Simulation summary

When the neutral Mg_{i} defect in SrMg8Zn4 (C2/m, #12) (26-atom supercell) is calculated with r2SCAN+SOC, the density of states within about 0.4 eV of the Fermi level is 0.332 states/eV per atom.
We ran BEEF-vdW on Pt6Ni5Al (C2/m, #12) and found that its density of states within about 0.4 eV of the Fermi level is 1.240 states/eV per atom, its spin polarisation near the Fermi level is -37.07 % and its largest spin moment on one atom is 0.643 μB.
We ran r2SCAN+D3(BJ) on Ta3Te2Se4 (Cm, #8) and found that its density of states within about 0.4 eV of the Fermi level is 0.352 states/eV per atom, its shear modulus (Hill average) is 25.58 GPa, its Young's modulus (Hill average) is 62.69 GPa, its energy of mixing from TaTe2 and TaSe2 in the C2/m structure is 9.741 meV/atom and its Poisson's ratio (Hill average) is 0.225.
We ran r2SCAN+SOC on Cd substituting for Ag (site 1 of 2) in Ag3Sn (I4/mmm) (1 in 24) and found that its density of states within about 0.4 eV of the Fermi level is 0.287 states/eV per atom.
We ran vdW-DF2 on Ca2GdYLi4Pb4 (C2/m, #12) and found that its density of states within about 0.4 eV of the Fermi level is 0.527 states/eV per atom, its spin polarisation near the Fermi level is -20.87 % and its largest spin moment on one atom is 6.759 μB.
When Ti2In3 (P4/m, #83) is calculated with HSE06 hybrid DFT, the density of states within about 0.4 eV of the Fermi level is 0.443 states/eV per atom.
We ran optB88-vdW on Ca3Zn3Cd (Imm2, #44) and found that its density of states within about 0.4 eV of the Fermi level is 0.684 states/eV per atom and its energy of mixing from Ca3Zn4 and Ca3Cd4 in the Immm structure is 23.34 meV/atom.
We ran vdW-DF-cx on the Bi_{Nb} defect in ordered Ta0.5Nb0.5MoS4 (Pmm2, #25) (1 out of 4) and found that its density of states within about 0.4 eV of the Fermi level is 0.238 states/eV per atom.
We ran N12 on Y6SiTe3S2 (C2/m) and found that its density of states within about 0.4 eV of the Fermi level is 0.384 states/eV per atom.
We ran HISS on the neutral Fe_{Si} defect (next to 1 Fe and 2 Si) in Fe2Hf3Si4 (C2/m, #12) (36-atom supercell) (remark: doubtful: the cells may be in different spin or electronic states, so their differences needn't come from the stated change) and found that its density of states within about 0.4 eV of the Fermi level is 0.275 states/eV per atom and its net spin moment of the cell is 16.72 μB.
We ran r2SCAN+rVV10 on CaRuBi2O8 (P2/m, #10) and found that its density of states within about 0.4 eV of the Fermi level is 0.428 states/eV per atom.
When a neutral Hf vacancy in HfSb2 (P4/nmm) (24-atom cell) is calculated with TASK, the density of states within about 0.4 eV of the Fermi level is 0.387 states/eV per atom.
We ran HSE06 hybrid DFT on the Nb_{La} defect in anti-ThCr2Si2-type La2BiO2 (10% Nb doping) and found that its density of states within about 0.4 eV of the Fermi level is 0.236 states/eV per atom.
We ran DFT (PBEsol) on the Hg_{Au} defect in Pd2AuZn (P4/mmm, #123) (1 out of 8) and found that its density of states within about 0.4 eV of the Fermi level is 0.272 states/eV per atom.
When A15 Mo3Pt (Pm-3n) is calculated with optPBE-vdW, the density of states within about 0.4 eV of the Fermi level is 0.978 states/eV per atom.
We ran BEEF-vdW on PdGeSe4 (P-1, #2) and found that its density of states within about 0.4 eV of the Fermi level is 0.372 states/eV per atom.